First-principles data

MgScZn3 [P21/m], neutral Zn vacancy (9-fold site), 40-atom cell; r2SCAN+D3(BJ); DOS near E_F (about ±0.4 eV): 0.484 states/eV per atom